Simulation summary

At the r²SCAN level, monoclinic Ca$_{5}$Si$_{2}$N$_{6}$ (space group No. 15) shows a theoretical density of 3.07 g/cm^3, a formation energy with respect to competing phases of -31 meV/atom and a crystal binding energy relative to isolated atoms of 5.08 eV atom⁻¹.
At the r²SCAN level, monoclinic RbGeH (space group No. 11) shows a net spin moment of 0.00 μB/atom.
According to the RPA on the bulk modulus (on r2SCAN's orbitals), cubic In$_{4}$SbAs$_{3}$ (space group No. 215) has a bulk modulus in the random-phase approximation of 55.4 GPa.
According to r²SCAN, Co2As (space group Amm2) has a shear modulus μ of 71 GPa and an E-modulus of 187 GPa.
At the r²SCAN level, monoclinic Al$_{4}$HfO$_{8}$ (space group No. 12) shows a theoretical density of 4.94 g/cm^3, a formation energy with respect to competing phases of 64 meV/atom and a crystal binding energy relative to isolated atoms of 6.70 eV atom⁻¹.
According to the relaxation of a second structure type (r2SCAN+rVV10), LiCl (space group P63mc) has a ΔE$_{g}$ (DFT, original phase → rock salt) of 0.69 eV and a ΔV/V for the transformation to the NaCl-type structure of -18.3 %.
According to r²SCAN, monoclinic Lu$_{2}$IrGe$_{2}$ (space group No. 12) has a volume per atom of 19.5 Å^3/atom.
At the r²SCAN level, the orthorhombic HfCoGe(112) surface (space group No. 62) shows an E$_{surf}$ of 2.05 J/m².
At the HSE06 level, brownmillerite (Ca$_{2}$FeAlO$_{5}$) shows a calculated E$_{g}$ (direct) of 3.32 eV.
According to r²SCAN, orthorhombic Ga$_{4}$SnO$_{7}$ (space group No. 31) has a volume per atom of 14.6 Å^3/atom.
According to derived from the RPA on the spins' coupling (on r2SCAN+U's orbitals), V2Si2O7 (space group P-1) has a RPA energy of the ferromagnetic state relative to the most stable antiparallel order of 6.1 meV per magnetic atom.
According to r2SCAN+rVV10, tetragonal CaCdZn$_{2}$Te$_{4}$ (space group No. 121) has a calculated bandgap of 1.68 eV.
At the r²SCAN level, orthorhombic Fe$_{2}$MnGa (space group No. 71) (remark: the magnetic order is undecided) shows a highest magnetic moment on any atom of 3.32 Bohr magnetons, a spontaneous magnetization of 1.92 T, a magnitude of the spin polarization at the Fermi level of 41 % and a magnetic energy difference ΔE = E$_{other}$ − E$_{FM}$ (lowest-energy other order) of 1 meV per magnetic atom.
At the AFQMC on cohesion (against r2SCAN) level, rhombohedral CdCN$_{2}$ (space group No. 166) shows an AFQMC correction to E$_{coh}$ of -0.07 eV atom⁻¹.
At the r²SCAN level, monoclinic Ba$_{2}$MnO$_{3}$ (space group No. 15) shows a net spin moment of 0.00 μB/atom.
According to r²SCAN, the triclinic CaAsP$_{2}$(010) surface (space group No. 2) has an E$_{surf}$ of 0.46 J/m².
According to r²SCAN, monoclinic Pd$_{2}$P$_{2}$O$_{7}$ (space group No. 15) has a net spin moment of 0.00 μB/atom.
At the r2SCAN+rVV10 level, Ru2BeGe (space group Fm-3m) shows a volume per atom of 12.1 Å^3/atom.
At the r2SCAN+rVV10 level, monoclinic (NH$_{4}$)$_{2}$S$_{5}$ (space group No. 14) shows a B$_{0}$ of 17 GPa.
At the AFQMC on cohesion (against r2SCAN+rVV10) level, monoclinic Sn$_{4}$TeS$_{3}$ (space group No. 6) shows an AFQMC correction to E$_{coh}$ of -0.04 eV atom⁻¹.
At the r²SCAN level, tetragonal Ag$_{2}$CdGeTe$_{4}$ (space group No. 82) shows a B$_{0}$ of 43 GPa.
According to r2SCAN+rVV10, orthorhombic CuInTeS (space group No. 24) has a calculated bandgap of 0.21 eV.
At the r2SCANh level, orthorhombic BaZnOSe (space group No. 63) shows a formation enthalpy of -2.02 eV atom⁻¹.
At the r2SCAN+rVV10 level, chalcopyrite CdSiAs2 (space group I-42d) shows a net spin moment of 0.00 μB/atom.